DFT results

Crystal; Space group; System; Functional; Distance between the Zn-O neighbours that the load stretches most (at 10% biaxial strain) [Å]; Distance between the Zn-O neighbours that the load stretches most (at 12% biaxial strain) [Å]
ZnO; P63mc; wurtzite structure, in biaxial tension in (10-10), equal strains in the plane, free along its normal; DFT-r2SCAN; 2.094; 2.137